DFT results

[LAK] NbCdI4 [C2/m, no. 12]: average DOS within approximately ±0.2 eV of the Fermi level = 0.783 states/eV per atom
[PET-MAD-S 1.6+D3(BJ) (machine-learned potential)] ordered SrS0.75Se0.25 [Pm-3m, no. 221] (remark: without LO-TO splitting): ω_max(Γ) = 206 cm⁻¹
[vdW-DF-cx] MoIrPt [I4mm, no. 107] (remark: doubtful: it includes the strain energy of another functional's geometry): ΔE_f = -0.3 eV atom⁻¹
[rev-vdW-DF2] PtSeBr2 [P21/m, no. 11]: min. optical phonon freq. at Γ (imag. as negative) = 47.66 cm⁻¹
[HSE06] ordered KCl0.2I0.8 [Immm, no. 71]: average volume per atom = 43 Å³ per atom
[WC] CaCu5-type SrPt5, +2.4% (10-10) biaxial strain: computed VBM–CBM gap = 0.0 eV
[LDA] PdCu2Ag [P4/mmm, no. 123]: average DOS within approximately ±0.2 eV of the Fermi level = 0.262 states/eV per atom
[OFR2] Ni2AuGa [P4/mmm, no. 123]: average volume per atom = 13 Å³ per atom
[rVV10] PdPt2TeS4Se [P1, no. 1]: computed VBM–CBM gap = 0.0 eV
[HSE06] LiICl [P1, no. 1]: average volume per atom = 32 Å³ per atom
[r2SCAN] In2YSi2 [I4/mmm, no. 139]: density = 5.498 g/cm3, mean nearest-neighbor separation = 2.718 Å, a-axis length = 4.151 Å, cell length c = 13.13 Å, mean distance between the indium site and the 8 closest atoms = 2.958 Å
[HSE06] Mg3Cd2ZnTe6 [P3m1, no. 156]: computed minimum vertical band gap = 1.950 eV
[PBEsol] GdGa3O6 [R3], +2.4% uniaxial strain along [0001], other dimensions held (remark: without LO-TO splitting): ω_max(Γ) = 643 cm⁻¹
[r2SCAN] TiMnCoSn [F-43m, no. 216], -1.5% (001) biaxial strain: average volume per atom = 13 Å³ per atom
[WC] YLaAl2Si2 [P-3m1]: average volume per atom = 21 Å³ per atom
[PBEsol] Mn2AlB2 MAB phase [Cmmm], +1% uniaxial strain along [100]: min. optical phonon freq. at Γ (imag. as negative) = 224.2 cm⁻¹